r2SCAN+rVV10 gives a single manganese atom on the TiN(111) surface capped by a full NH monolayer at the lattice sites of the next nitrogen layer (remark: functionals disagree on its spin; an idealized termination) a d_min(adatom–N) at the lowest-energy adsorption site of 2.10 angstrom, an adatom height at the lowest-energy site, relative to the outermost atom of the clean surface of 0.29 angstrom, a Bader charge q in the most favorable site of 0.77 e and a magnitude of the Hirshfeld atomic spin population N↑ − N↓ of the adatom at the minimum-energy site of 5.07 Bohr magnetons. r2SCAN+rVV10 gives a single Ti adatom on monolayer h-BN under 3% of biaxial tension a d_min(adatom–N) at the saddle point of the lowest-energy hopping path of 2.33 angstrom, an adatom height at the transition state of the easiest hop, relative to the clean surface's outermost atom of 2.30 angstrom, a Bader charge at the saddle point of the lowest-barrier hop of 0.36 e and an absolute Hirshfeld spin moment of the adatom at the saddle point of the easiest hop of 3.33 Bohr magnetons.